## a Ga vacancy with added H near the interface of amorphous Al2O3 on amorphous InGa3Zn2O8, 2.2 Å into the amorphous InGa3Zn2O8 from interface 1
HISS results
remark: one site in one model; the defect moves or rebonds away from this site; includes a wider rearrangement of the stack; the same calculation in HSE06 missed its lab check
ε(0/-2) − E$_{VBM}$, a-InGa$_{3}$Zn$_{2}$O$_{8}$: 2.09 eV

## interstitial H near the interface of amorphous HfO2 on amorphous InGa3Zn2O8, 3.8 Å into the amorphous HfO2 from interface 2, bonded to 1 O at charge +1, bonded to 3 Hf at charge -1
HSE06 results
remark: one site in one model; one charge is only metastable; includes a wider rearrangement of the stack; this method missed its lab check
ε(+1/-1) − E$_{VBM}$, a-InGa$_{3}$Zn$_{2}$O$_{8}$: 3.72 eV
trap level (+1/-1) below E$_{C}$ of a-InGa$_{3}$Zn$_{2}$O$_{8}$: -0.86 eV
ε(+1/-1) − E$_{VBM}$, a-HfO$_{2}$: 3.63 eV
trap level (+1/-1) below E$_{C}$ of a-HfO$_{2}$: 1.93 eV